Computed values

When an O atom (neighbours Zn at 1.85 Å (which has 4 O), Zn at 1.96 Å (4 O), In at 2.04 Å (5 O)) in low-density amorphous InGaZnO₄ (5.24 g/cm³) (pristine, quenched model 4, 1 eV broadening, energies calibrated against the measured ZnO peak) is calculated with r²SCAN with a full core hole (remark: such values missed their lab check; a learned potential made the glass), the onset of the O K-edge absorption (where the cross-section reaches 0.25 Mb) is 531.39 eV, the centroid of the O K-edge absorption (over 528 to 548 eV) is 538.87 eV, the peak energy of the O K-edge absorption (1st of 3 peaks) is 534.5 eV, the peak energy of the O K-edge absorption (2nd of 3 peaks) is 538.5 eV and the peak energy of the O K-edge absorption (3rd of 3 peaks) is 544.2 eV.